Simulation summary

[PBEsol ΔSCF on r2SCAN+rVV10 geometries] α-cristobalite SiO2(101) with 4.9 Q³ silanols/nm², Si atom (in a molecule with no bond to the surface; bonded to 3 O and C) of intact adsorbed SiPh(OMe)3, adsorbate coverage of 0.61 per nm² (remark: not checked against measurements): core-level Si 2p3/2 binding-energy shift (relative to Si bonded to 3 O and C in gaseous SiPh(OMe)3) = 0.88 eV
[r2SCAN ΔSCF on r2SCAN+rVV10 geometries] bare (-111) surface of monoclinic ZrO2, Si atom (in C3H10NSi; bonded to N and 3 C) of reacted SiMe3(NHSiMe3) (split into C3H9Si (on O) and C3H10NSi (on Zr)), adsorbate coverage of 0.75 per nm² (remark: not checked against measurements; other products may be lower): core-level Si 2p3/2 binding-energy shift (relative to Si bonded to N and 3 C in gaseous SiMe3(NHSiMe3)) = -0.65 eV, initial-state part of the Si 2p3/2 shift (relative to Si bonded to N and 3 C in gaseous SiMe3(NHSiMe3)) = 0.53 eV, final-state (screening) part of the Si 2p3/2 shift (relative to Si bonded to N and 3 C in gaseous SiMe3(NHSiMe3)) = -1.18 eV
[r2SCAN ΔSCF on r2SCAN+rVV10 geometries] Mo(110), with half a layer of O in threefold hollows (2×1), Si atom (in C6H15O3Si; bonded to 3 O, and to O of the surface) of reacted Si(OEt)4 (split into C6H15O3Si (on Mo and O) and C2H5O (on Mo)), coverage 0.89 per nm² (remark: not checked against measurements; other products may be lower): core-level Si 2p3/2 binding-energy shift (relative to Si bonded to 4 O in gaseous Si(OEt)4, after adding the adsorbate-free surface's work function) = 0.14 eV, initial-state part of the Si 2p3/2 shift (relative to Si bonded to 4 O in gaseous Si(OEt)4, after adding the adsorbate-free surface's work function) = 1.92 eV, final-state (screening) part of the Si 2p3/2 shift (relative to Si bonded to 4 O in gaseous Si(OEt)4, after adding the adsorbate-free surface's work function) = -1.78 eV
[RPBE ΔSCF on r2SCAN+rVV10 geometries] bare RuAl(110), Si atom (in SiH; bonded to H, and to 2 Ru of the surface) of reacted SiH2I2 (split into SiH (on Ru), H (on Ru), I (on Ru) and I (on Al and Ru)), coverage 1.00 per nm² (remark: not checked against measurements; other products may be lower): binding-energy shift ΔEB of the Si 2p3/2 level from that of Si bound to 2 H and 2 I in gaseous SiH2I2 after addition of the adsorbate-free surface's work function φ = -3.92 eV
[PBEsol ΔSCF on r2SCAN+rVV10 geometries] Ru(0001)-(2×2) with 0.25 ML of O in hcp sites, Si atom (in SiH; bonded to H, and to O and 3 Ru of the surface; one of 2 alike) of reacted Si2H6 (split into 2 × SiH2 (on O and Ru) and 2 × H (on Ru)), adsorbate coverage of 0.99 per nm² (remark: not checked against measurements; other products may be lower): Si 2p3/2 binding energy shift with respect to Si bound to 3 H and another Si in gaseous Si2H6 (adsorbate-free surface's work function added) = -0.63 eV
[r2SCAN ΔSCF on r2SCAN+rVV10 geometries] clean Si(100)-p(2×2) surface with asymmetric dimers, Si atom (in H8NSi3; bonded to 3 H and N; Si-N 1.75 Å) of reacted trisilylamine (split into H8NSi3 (on Si) and H (on Si)), adsorbate coverage of 0.85 per nm² (remark: not checked against measurements; other products may be lower): shift in Si 2p3/2 binding energy from that of Si bonded to 3 H and N in SiH3(NSi2H6) vapor = -0.49 eV, initial-state part of the Si 2p3/2 shift (relative to Si bonded to 3 H and N in gaseous SiH3(NSi2H6)) = 0.90 eV, final-state (screening) part of the Si 2p3/2 shift (relative to Si bonded to 3 H and N in gaseous SiH3(NSi2H6)) = -1.39 eV
[RPBE ΔSCF on r2SCAN+rVV10 geometries] pristine NiAl(110), Si atom (in H7NSi3; bonded to 2 H and N, and to 2 Ni and Al of the surface) of reacted trisilylamine (split into H7NSi3 (on Al and Ni) and 2 × H (on Ni)), adsorbate coverage of 1.08 per nm² (remark: not checked against measurements; other products may be lower): Si 2p3/2 CLS (reference: Si bonded to 3 H and N in SiH3(NSi2H6) gas, WF of the adsorbate-free surface added) = -2.15 eV
[RPBE ΔSCF on r2SCAN+rVV10 geometries] pristine CoSi2(111) terminated by a complete Si–Co–Si triple layer, Si atom (bonded to 2 N and 2 C) of intact adsorbed SiMe2(NMe2)2, adsorbate coverage of 0.91 per nm² (remark: not checked against measurements; the hole is probably overscreened in this small cell): core-level Si 2p3/2 binding-energy shift (relative to Si bonded to 2 N and 2 C in gaseous SiMe2(NMe2)2, after adding the adsorbate-free surface's work function) = 1.56 eV
[r2SCAN ΔSCF on r2SCAN+rVV10 geometries] bare a-InGaZnO4 surface, Si atom (in C6H16NSi; bonded to 2 H and N, and to O of the surface) of reacted SiH3(NiPr2) (split into C6H16NSi (on Ga and O) and H (on Zn)), adsorbate coverage of 0.86 per nm² (remark: not checked against measurements; one small patch, and a learned potential made the glass; other products may be lower): shift in Si 2p3/2 binding energy from that of Si bonded to 3 H and N in SiH3(NiPr2) vapor = 1.20 eV, initial-state part of the Si 2p3/2 shift (relative to Si bonded to 3 H and N in gaseous SiH3(NiPr2)) = 2.20 eV, final-state (screening) part of the Si 2p3/2 shift (relative to Si bonded to 3 H and N in gaseous SiH3(NiPr2)) = -1.00 eV
[PBEsol ΔSCF on r2SCAN+rVV10 geometries] hydroxylated α-Al2O3(0001) (15.3 bridging OH/nm²), Si atom (in C4H12NSi; bonded to 2 H and N, and to O of the surface) of the adsorbed product of the step O-H* + SiH2(NHtBu)2 → O-SiH2(NHtBu)* + tBuNH2, adsorbate coverage of 0.73 per nm² (remark: not checked against measurements; the product may have lower forms): core-level Si 2p3/2 binding-energy shift (relative to Si bonded to 2 H and 2 N in gaseous SiH2(NHtBu)2) = -0.74 eV
[HSE06 ΔSCF on r2SCAN+rVV10 geometries] fluorinated m-HfO2(-111) slab with 18.3 F atoms per nm² of surface, Si atom (bonded to 3 C and Cl) of intact adsorbed SiMe3Cl, adsorbate coverage of 0.76 per nm² (remark: not checked against measurements; the surface is metastable, as it has a lower form; a bond of the surface opens): ΔEB(Si 2p3/2) relative to Si bound to one Cl and 3 C in gaseous (CH3)3SiCl = 1.24 eV
[RPBE ΔSCF on r2SCAN+rVV10 geometries] bare (110)-oriented tungsten surface, Si atom (in C3H9Si; bonded to 3 C, and to 3 W of the surface) of reacted SiHMe3 (split into C3H9Si (on W) and H (on W)), adsorbate coverage of 0.88 per nm² (remark: not checked against measurements; other products may be lower): core-level Si 2p3/2 binding-energy shift (relative to Si bonded to H and 3 C in gaseous SiHMe3, after adding the adsorbate-free surface's work function) = -1.34 eV